Simulation summary

compound & symmetry & case & theory & CBM depth below vacuum [eV] \\
\hline
K$_{2}$MgGeS$_{4}$(100) surface & C2 & thickness t = 3.5 Å & r²SCAN+D3(BJ) & 3.19 \\